Task: estimate the r²SCAN+rVV10 result for Pt6GaPb (P4/mmm, no. 123) (remark: doubtful: it includes the strain energy of another functional's geometry).
Answer: formation energy per atom -0.32 eV/atom

Q: What does TPSS give for a two-dimensional (2D) nanosheet of ScGe2SbS5 (both in-plane lattice constants changed by -1%)?
A: The calculated energy band gap is 0.90 eV.

Task: estimate the PET-OMat-S (machine-learned potential) result for Hf4ZrN5 (R-3m, no. 166) (at 6 GPa).
Answer: volume 11.5 Å^3/atom

Task: estimate the B3LYP result for BaHfS3 (P4mm, no. 99).
Answer: calculated minimum direct band gap 2.408 eV